Calculated properties

formula; space group; system; functional; remark; result
unimolecular decomposition of the isolated MnO(OH) cation to MnO + OH⁺; -; -; ωB97M-V//ωB97X-D3(BJ); "not checked against measurements; spin-contaminated"; dissociation energy at 0 K 7.24 eV
α-cristobalite SiO₂(101) slab bearing 4.9 NH₂ groups per square nanometer of surface; -; reaction N-H* + Hf(NEtMe)4 → N-Hf(NEtMe)3* + HNEtMe (first ligand exchange), 1.63 nm² supercell; r2SCAN+rVV10; "this method missed its lab check on barriers; the surface is metastable, as it has a lower form"; "activation barrier (from the adsorbed state) 0.57 eV; transition-state energy (relative to the separated reactants) -0.40 eV; reverse barrier (from the adsorbed products) 0.56 eV; overall barrier (largest rise from any state to a later one, desorption included) 0.57 eV"
MoCl₅ adsorbed on the hydroxylated (0001) surface of α-Al₂O₃, with 15.3 bridging OH groups per nm²; -; intact molecule, surface coverage 0.73 nm^-2; ωB97M-V//r2SCAN+rVV10; "not checked against measurements; at best metastable, as a reacted form is lower in r2SCAN+rVV10; a bond of the surface opens"; adsorption energy (negative if bound) -1.05 eV
non-crystalline In-Zn oxide of metal composition In:Zn = 1:5; -; "Zn atom (bonded to 5 O; 2.34 Å from the defect) at interstitial H (charge -1; as a hydroxyl; nearest metals Zn at 2.3 Å, Zn at 2.3 Å, In at 2.5 Å, Zn at 2.6 Å and Zn at 2.6 Å)"; LAK on r2SCAN geometries; "such values missed their lab check; a learned potential made the glass; it may ionize in a larger cell; metals trap two of the electrons, and in HSE06 such forms are almost never as stable as charge +1; includes a lasting rearrangement of the glass"; quadrupole coupling C_Q of ⁶⁷Zn 15.8 MHz
the gas-phase dissociation BCl2(NMe3) → BCl2 + NMe3; -; -; r2SCAN-D4//ωB97X-D3(BJ); not checked against measurements; bond dissociation energy at 0 K 1.41 eV
Si-substituted HfO₂ (monoclinic, P21/c) with a Si cation fraction of 6.25%; -; epitaxially strained to the (111) plane of the polar phase at 0% biaxial strain, in its own lowest-energy orientation, single Hf₃₀Si₂O₆₄ SQS; DFT-LDA; "not checked against measurements; the monoclinic phase is strongly distorted"; "shortest edge of the pseudocubic cell 4.975 Å; middle edge of the pseudocubic cell 5.108 Å; longest edge of the pseudocubic cell 5.332 Å"
the Σ33 (118)[1-10] symmetric tilt grain boundary in bcc Mo; -; -; RPBE; not checked against measurements; work of separation 4.20 J/m²
the aqueous cleavage of the Si-O bond of Si(OH)3-OZr(OH)3 (a cluster model of a silicate of Zr) by water; -; 3 further explicit waters, in pure water, associative path; ωB97M-V/SMD//B3LYP-D4; "this method missed its lab check; includes the metal's uptake of water; the metal may hold too few waters; forms with a further bridge, which can be much lower, were left out"; "Gibbs energy of the reactant complex relative to the separated reactants (25 °C) -41.7 kJ/mol; Gibbs energy of the first transition state relative to the separated reactants (Si-O forms and H transfer, 25 °C) 36.0 kJ/mol; Gibbs energy of the intermediate relative to the separated reactants (adduct, 25 °C) 5.2 kJ/mol; Gibbs energy of the second transition state relative to the separated reactants (Si-O breaks, 25 °C) 19.3 kJ/mol; Gibbs energy of the product complex relative to the separated reactants (25 °C) -15.3 kJ/mol"
α-quartz GeO2; P3121; vacancy of Ge, charge 0; r²SCAN; such values missed their lab check; "initial-state O 1s binding-energy shift from the perfect crystal (one atom 3.3 Å from the defect's centre, the 3rd highest in value of 3 sorts there) -0.38 eV; initial-state O 1s binding-energy shift from the perfect crystal (one atom 3.3 Å from the defect's centre, the 2nd highest in value of 3 sorts there) -0.26 eV; initial-state O 1s binding-energy shift from the perfect crystal (one atom 3.3 Å from the defect's centre, the highest in value of 3 sorts there) 0.07 eV; initial-state O 1s binding-energy shift from the perfect crystal (mean over 2 atoms 3.4 Å from the defect's centre) -0.09 eV; initial-state Ge 2p binding-energy shift from the perfect crystal (one atom 3.4 Å from the defect's centre) 0.12 eV; initial-state O 1s binding-energy shift from the perfect crystal (one atom 3.5 Å from the defect's centre) 0.02 eV"
amorphous phase of In-Ga-Zn-O with 1:3:2 cation stoichiometry; -; Zn atom (bonded to 4 O at 1.92 to 2.20 Å), undefected host, quenched structure no. 1; LAK on r2SCAN geometries; "such values missed their lab check; a learned potential made the glass"; quadrupole coupling C_Q of ⁶⁷Zn 28.0 MHz
Pbca-ZrO₂ (antipolar orthorhombic polymorph); -; epitaxial constraint: polar phase (111), biaxial strain -3%, orientation chosen by lowest energy for this phase; r2SCAN+rVV10; not checked against measurements; energy relative to the polar Pca21 film -23.8 meV per formula unit
wurtzite AlN with Er on 4.17% of the cation sites; -; stress-free, one quasi-random Al46Er2N48 cell, lowest unconstrained path found for polarization reversal in 48 formula units; r2SCAN+rVV10; 4f levels left out; "volume per cation site (at the transition state) 21.65 Å³; c/a ratio (at the transition state) 1.615; calculated band gap (at the transition state) 4.2 eV"
the gas-phase dissociative electron attachment e⁻ + NbO(OH) → NbO + OH⁻; -; -; PBE0-D3(BJ)//ωB97X-D3(BJ); not checked against measurements; thermochemical threshold energy at 0 K 2.92 eV
germanium (Ge); -; complex of interstitial fluorine and interstitial hydrogen, at the measured lattice, charge 0, atom: F with 1 Ge at 1.90 Å, part of the defect; PBEsol ΔSCF on r2SCAN geometries; "such values missed their lab check, which had only other elements; one k-point can split like atoms by about 0.3 eV"; core-level F 1s binding-energy shift (relative to interstitial F at charge -1) 1.59 eV
(0001) face of beta-Si₃N₄ carrying 6.0 NH₂ sites and 6.0 NH sites per nm²; -; band of the N-H stretch of weakly hydrogen-bonded NH bonded to two Si (one mode per cell) at the reacting site after the step N-H* + Si(nPr)Cl3 → N-Si(nPr)Cl2* + HCl, 1.5 nm² surface cell; r2SCAN+rVV10; "not checked against measurements; the product may have lower forms"; infrared intensity (per cell, field normal to the surface) 13 km/mol
pristine RuAl(110); -; Cr atom (bonded to 6 C, and to 2 Al of the surface) of intact adsorbed Cr(CO)6, adsorbed at a surface density of 1.00 × 10¹⁴ per cm²; r2SCAN ΔSCF on r2SCAN+rVV10 geometries; "its lab check passed, but had no case like this; its calibration, in a metal, may not carry over; at best metastable, as a reacted form is lower; less sure for a transition metal in a compound"; core-level Cr 2p3/2 binding energy (from the Fermi level, calibrated to one measured line) 573.96 eV